[DFT-PBEsol] InAlPAs (space group R3m, rhombohedral), P_i^0, (0001) biaxial strain ε = -1.5% (indexed on the ordered crystal's axes), 28 atoms per cell (remark: doubtful: the moment doesn't fit the electron count, so bands are partly filled on this k-mesh): net spin moment of the cell = 0.700 μB, largest spin moment on one atom = 0.098 μB
[DFT-PBE] VNiSi (space group F-43m), Fe substituting for Ni, 25% Fe: net spin moment of the cell = 1.454 μB, largest spin moment on one atom = 0.314 μB
[DFT (r2SCAN)] Ge3Si3N8 (space group P-6, hexagonal), C_N (next to 3 Si), 12.5% C doping (remark: doubtful): net spin moment of the cell = 0.111 μB, largest spin moment on one atom = 0.051 μB
[DFT-PBE] SnSi5Ge6 (space group P3m1, trigonal), V_Ge^0 (site 5 of 6), cell size N_atoms = 36: net spin moment of the cell = 0.000 μB, largest spin moment on one atom = 0.000 μB
[rev-vdW-DF2] WMoS2Te2 (space group P-6m2, hexagonal), V_W^0, cell size N_atoms = 24 (remark: doubtful: the moment doesn't fit the electron count, so bands are partly filled on this k-mesh): net spin moment of the cell = 1.043 μB, largest spin moment on one atom = 0.125 μB
[DFT (r2SCAN)] Y2Sc3InN6 (space group Pm, monoclinic), V_Y^0 (site 1 of 2), cell size N_atoms = 36: net spin moment of the cell = 1.028 μB, largest spin moment on one atom = 0.146 μB
[DFT-PBEsol] TiO2 (space group Pnma, orthorhombic), F_O (3-fold site), 12.5% F doping (remark: doubtful: the moment doesn't fit the electron count, so bands are partly filled on this k-mesh): net spin moment of the cell = 0.750 μB, largest spin moment on one atom = 0.216 μB
[DFT (LDA)] C15 TaCo2 (space group Fd-3m, cubic), Nb_Ta, sublattice concentration 1/8 (remark: doubtful): net spin moment of the cell = 0.002 μB